{"compound": "La3Ni2Au2", "space_group": "C2/m", "method": "DFT-r2SCAN", "D(E_F) with spin-orbit interaction [per eV per atom]": 0.70}